PBEsol gives a Pb dopant on an In site in Pt8In2As (space group P4/mmm) (on 1 of 8 sublattice sites) a substitution energy of 1.19 eV.